First-principles data

Calculations on the (103) surface of Hf2Zr2CuAu (P4/mmm) with DFT (r2SCAN) yield a surface energy σ of 1.74 J/m2.
Calculations on monoclinic GaVO₂(OH)₂ (C2/m) with r2SCAN+rVV10 yield an incompressibility of 125 GPa.
With r2SCAN+rVV10, we obtain for PbGe2Te3 (P3m1) an incompressibility of 37 GPa.
Calculations on a (110)-oriented surface of cubic Co₂P (dicobalt phosphide) (Fm3̄m) (ISPIN = 1) with DFT (r2SCAN) yield an electron work function of 4.73 eV.
With derived from HSE06 and from r2SCAN's bands fitted to HSE06's (with spin-orbit coupling), we obtain for rutile-type magnesium dihydride (temperature: 300, bands: hse06, carriers: electrons, doping: 19) a calculated E_g^SOC of 4.85 eV.
Calculations on the (201) surface of PdH (Pbam) with DFT (r2SCAN) yield an electron work function of 5.24 eV.
Calculations on the (010) surface of Ca2OCl2 (Ibam) with DFT (r2SCAN) yield an ionisation energy of 5.73 eV.
Calculations on KZr11N12 (P-3m1) with DFT (r2SCAN) yield a mean atomic volume of 12.6 Å^3/atom.
With DFT (PBEsol), we obtain for trigonal IrZn₅ (P3m1) a calculated VBM–CBM gap of 0.00 eV.
Calculations on layered LiRhO₂ with DFT (r2SCAN) yield a calculated smallest valence-to-conduction band separation at the same k-point of 1.88 eV.
With r2SCAN+rVV10, we obtain for tetragonal Nd₂Bi (112) (I4/mmm) an electron work function of 3.34 eV.
With DFT (PBEsol), we obtain for cubic OsIr₃Al₄ (Im3̄m) a shear modulus of 144 GPa and a Young's modulus E of 363 GPa.
Calculations on triclinic CdInGaGeN₄ (P1) with DFT (r2SCAN) yield a shear modulus of 75 GPa and a Young's modulus E of 195 GPa.
Calculations on trigonal PbSn₂PoTe₂ (011̄2) (P3m1) with r2SCAN+rVV10 yield a surface energy σ of 0.33 J/m2.
With hybrid DFT (HSE06), we obtain for monoclinic MgMo₂O₇ (magnesium dimolybdate) (P2₁/c) (temperature: 300) a HSE06 BTE lattice thermal conductivity κ_L in the best-conducting direction at 300 K of 1.72 W/(m·K), an isotopically pure mean κ_L at 300 K (HSE06, BTE) of 1.33 W/(m·K), a 4-phonon scattering normalised by total scattering for heat-transporting modes at 300 K (phonon Boltzmann equation, HSE06 hybrid DFT) of 39.8 %, a cutoff MFP giving half of the total lattice thermal conductivity at 300 K by the BTE with the HSE06 hybrid functional of 9.6 nm, an aa component of the lattice thermal conductivity tensor at 300 K (phonon Boltzmann equation, DFT-HSE06) of 1.72 W/(m·K) and a BTE-calculated LTC along the b axis at 300 K using HSE06 of 1.48 W/(m·K).
Calculations on orthorhombic Zn₂Ni₁₁O₁₃ (Immm) with Boltzmann equation in r2SCAN+U (remark: without scattering by spins) yield an average lattice thermal conductivity at 300 K from the Boltzmann transport equation with r2SCAN+U of 23.34 W/(m·K) and a κ_l,avg at T = 300 K and grain size d = 20 nm from r²SCAN+U of 6.8 W/(m·K).
With DFT (r2SCAN), we obtain for triclinic Ga₅Al₅BiSb₇As₂ (P1) a magnetization M of 0.00 μB/atom.
With the Bethe-Salpeter equation (on r2SCAN's bands), we obtain for trigonal KMgHF₂ (P3̄m1) a BSE binding energy of the lowest singlet exciton of 1.604 eV, an E(S_1) − E(T_1) of 504.2 meV, a f_osc (first bright exciton, optimal polarization) of 13.5 per nm³, a total oscillator strength density of the lowest-lying bright exciton of 8.99 per nm³, an energy difference ΔE between the first non-dark singlet state and the lowest singlet state of 0.000 meV and an energy of the first bright exciton relative to the lowest singlet exciton of 0.000 meV.
Calculations on Cs5GeSb2As (Pnma) with hybrid DFT (HSE06) yield a calculated smallest valence-to-conduction band separation at the same k-point of 1.21 eV, a density ρ of 4.37 g/cm3 and a ΔE vs. competing phases of 1 meV/atom.
Calculations on orthorhombic YHfZrPt₂AuSb₄ (I2₁2₁2₁) with DFT (r2SCAN) yield a shear modulus of 46 GPa and a Young's modulus E of 123 GPa.
With hybrid DFT (HSE06), we obtain for orthorhombic YBiGaSbO₇ (Ima2) a calculated VBM–CBM gap of 4.17 eV.
With DFT (r2SCAN), we obtain for hexagonal Pt₂Cu₃ (P6₃/mmc) a shear modulus of 77 GPa and a Young's modulus E of 205 GPa.
With DFT (r2SCAN), we obtain for orthorhombic La₄Nb₄W₅O₂₇ (Cmmm) a mean atomic volume of 13.7 Å^3/atom.
Calculations on monoclinic Cs₆Cu₂Si₂Te₇Se (Pm) with DD-r2SCANH with spin-orbit coupling yield a DD-r²SCANH direct–fundamental gap difference E_g,dir − E_g of 0.00 eV.